{"compound": "TaNb3Se8", "space_group": "R3m", "method": "HSE06+D3(BJ)", "remark": "doubtful: the cell and its end members may not have kept one structure", "enthalpy of mixing ΔH_mix from the R3m end members TaSe₂ and NbSe₂ [meV per atom]": -7.557}